Compound; Symmetry; Functional; Calculated electronic band gap [eV]
Ba3Nb2VO9; P-3m1; DFT-HSE06; 1.41
Eu2GeSe4; P21; DFT-HSE06; 1.59
In4Sn; C2/m; DFT-HSE06; 0.00
Ti3Co2Pt; P4/mmm; DFT-r2SCAN; 0.00